DFT results

Task: estimate the HSE06 with spin-orbit coupling result for GaN (geometry: r2SCAN).
Answer: calculated bandgap 3.19 eV
When it is measured, the band gap is 3.4 eV (wurtzite, at Γ).

Q: What does QSGW give for orthorhombic CaNb2O6 (Pbcn, #60) (geometry: r2SCAN)?
A: The calculated bandgap is 6.87 eV.